Computed values

When the HfS2/BiTeI vdW heterojunction is calculated with r2SCAN+rVV10 with HSE06 band edges, the electron barrier from the lower sheet into the upper is 0.457 eV. We ran HSE06 on interstitial P in wurtzite BP (P63mc) and found that its transition level above valence band (+1/0) is 0.72 eV, its transition level below conduction band (+1/0) is 0.99 eV, its transition level above valence band (0/-1) is 0.74 eV and its transition level below conduction band (0/-1) is 0.97 eV. When I-42d ZnSnAs2(100) on I-42d CdSnAs2(100), fit 2 is calculated with r2SCAN+rVV10 with HSE06 band edges (remark: not checked against measurements), the valence offset (film less substrate) is 0.02 eV. When C26H29HgNO3 (P1) is calculated with r2SCAN+rVV10, the field gradient Vzz (Hg) is -120 ×10²¹ V/m² and the field gradient's asymmetry (Hg) is 0.07.